First-principles data

| Crystal | Symmetry | Theory | Remark | Bulk-to-shear modulus ratio | Longitudinal wave velocity [km/s] | Shear sound velocity [km/s] | Average acoustic velocity [km/s] | Debye temp. [K] | κ_min [W/(m·K)] |
|---|---|---|---|---|---|---|---|---|---|
| Ni₂TaTe₂Se | #11 | r2SCAN+rVV10 | metallic, and in good metals electrons carry most of the heat | 1.98 | 2.72 | 1.50 | 1.67 | 177 | 0.40 |
| AlZn₂AgLa₄ | #166 | DFT (r2SCAN) | metallic, and in good metals electrons carry most of the heat | 2.07 | 3.63 | 1.97 | 2.20 | 218 | 0.47 |
| Ag₄RuSc₅ | #123 | DFT (r2SCAN) | metallic, and in good metals electrons carry most of the heat | 2.56 | 4.77 | 2.42 | 2.71 | 302 | 0.75 |
| GaRh₁₂B₆ | #204 | DFT (r2SCAN) | metallic, and in good metals electrons carry most of the heat | 3.25 | 5.63 | 2.63 | 2.96 | 391 | 1.2 |